Computed values

* non-crystalline In-Ga oxide of metal composition In:Ga = 1:2, Ga atom (bonded to 5 O; 2.69 Å from the defect) at an O vacancy holding two H (charge +2; as one H on metal and a hydroxyl; the missing O was bonded to 2 Ga; nearest metals Ga at 1.8 Å, Ga at 2.0 Å, Ga at 2.7 Å, In at 3.3 Å and In at 3.5 Å): HSE06 on r²SCAN geometries (remark: such values missed their lab check; a learned potential made the glass) C_Q(⁷¹Ga) 15.1 MHz
* amorphous In-Ga-Zn oxide (In:Ga:Zn = 1:2:1), Ga atom (bonded to 4 O; 3.59 Å from the defect) at an O vacancy (charge 0; the missing O was bonded to 1 In and 2 Ga; nearest metals Ga at 1.4 Å, Ga at 1.5 Å, In at 3.3 Å, In at 3.4 Å and Ga at 3.5 Å): DFT-r2SCAN (remark: such values missed their lab check; a learned potential made the glass; includes a lasting rearrangement of the glass) C_Q(⁷¹Ga) 22.8 MHz, EFG tensor asymmetry 0.57
* Ga₂O₃ in the amorphous phase, Ga atom (bonded to 6 O; 2.43 Å from the defect) at interstitial H (charge +1; as a hydroxyl; nearest metals Ga at 2.4 Å, Ga at 2.4 Å, Ga at 2.5 Å, Ga at 2.5 Å and Ga at 2.6 Å): HSE06 on r²SCAN geometries (remark: such values missed their lab check; a learned potential made the glass) C_Q(⁷¹Ga) -18.9 MHz
* non-crystalline In-Ga oxide of metal composition In:Ga = 1:1, Ga atom (bonded to 4 O; to 5 O without the defect; 2.36 Å from the defect) at an O vacancy (charge 0; the missing O was bonded to 2 In and 2 Ga; nearest metals In at 2.0 Å, Ga at 2.0 Å, Ga at 2.4 Å, In at 2.9 Å and In at 3.4 Å): LAK on r²SCAN geometries (remark: such values missed their lab check; a learned potential made the glass; the sign means little, as η is near 1) C_Q(⁷¹Ga) 13.0 MHz